DFT (r2SCAN) run on Pt2Sn5 (R-3m) finished: absorptive part of the interband relative permittivity at 3 eV = 13, absorptive part of the interband relative permittivity at 5 eV = 6.4